## AgPd₂Zn in Fm-3m
AM05 results
density of states within about 0.2 eV of the Fermi level: 0.185 states/eV per atom
mean Fermi velocity: 9.604 10⁵ m/s

## GePu in Pnma, under biaxial strain of +1% in the (100) plane
HSE12 results
density of states within about 0.2 eV of the Fermi level: 0.275 states/eV per atom
spin polarisation near the Fermi level: 6.65 %
largest spin moment on one atom: 5.018 μB